DFT results

formula & symmetry & system & functional & remark & result & measured \\
\hline
cubic K$_{2}$SnBr$_{6}$ & - & - & DFT (PBE) & doubtful & directional harmonic mean hole mass ⟨1/m$_{h}$*⟩⁻¹ 1.237 mₑ & - \\
GaAlAs2 & Pmc21 & - & DFT (PBEsol) & - & mass density 4.452 g cm⁻³; mean nearest-neighbour distance 2.457 angstrom & - \\
CdCl$_{2}$ & #136 & - & WC & - & electron effective mass 0.31 mₑ & - \\
LaCuS$_{2}$ & #14 & uniaxial strain ∥ [010]: +1% & SevenNet-0 (machine-learned potential) & - & E$_{strained}$ − E$_{unstrained}$ 0.477 meV per atom; axial stress under uniaxial loading (tensile positive) 0.723 GPa & - \\
HfCl4 & P2/c & -1% uniaxial strain along [001] & HSE06@PBE & - & calculated E$_{g}$ 5.47 eV & - \\
MoWSe$_{4}$ & #187 & - & PBE+D3(BJ) & - & mean atomic volume 19.8 Å^3/atom & - \\
cubic HfO$_{2}$ & - & - & GW (G0W0@LDA) & - & calculated E$_{g}$ 5.52 eV & HfO2 (phase not stated): band gap = 5.8 eV (approximate) \\
Sn$_{2}$Si$_{3}$Ge$_{5}$ & #160 & - & GFN1-xTB (tight binding) & - & mean atomic volume 25.0 Å^3/atom & - \\
HfGeO$_{4}$ & #115 & - & MACE-MPA-0 (machine-learned potential) & - & lowest optical phonon frequency at Γ (imaginary shown as negative) 36.60 1/cm & - \\
Ni & - & - & LDA+SOC & - & calculated E$_{g}$ 0.00 eV & band gap = 0 eV (a metal, no gap) \\
SiSn & R3m & - & SCAN & - & directional harmonic mean hole mass ⟨1/m$_{h}$*⟩⁻¹ 0.125 mₑ & - \\
BAlAs2 & P3m1 & - & DFT (PBEsol) & - & E$_{f}$ 0.02 eV per atom & - \\
SnGeO$_{2}$S$_{2}$ & #65 & under an applied pressure of 16 GPa & DFT (PBE) & - & length of lattice vector a 6.353 angstrom; unit-cell parameter b 7.987 angstrom; unit cell dimension c 3.344 angstrom; mass density 5.626 g cm⁻³; mean nearest-neighbour distance 2.066 angstrom; minimum first-shell coordination distance d$_{min}$ of Ge 1.919 angstrom & - \\
ScInN$_{2}$ & #123 & - & r2SCAN meta-GGA & - & mean atomic volume 12.1 Å^3/atom & - \\
ScGaP$_{2}$ & #156 & - & PW91 & - & directional harmonic mean hole mass ⟨1/m$_{h}$*⟩⁻¹ 0.308 mₑ & - \\
zinc-blende InSb & F-43m & -0.8% uniaxial strain along [111] & r2SCAN meta-GGA & doubtful: the gap is so narrow that the bands may be crossed or inverted & calculated min. direct gap 0.098 eV & unstrained InSb (zincblende, F-43m): band gap = 0.17 eV (300 K) \\